{"compound": "ReB6", "space_group": "P-6m2", "method": "PBEsol, at 300 K with vibrations", "PBEsol volume at 300 K including vibrational effects [A^3/atom]": 8.08}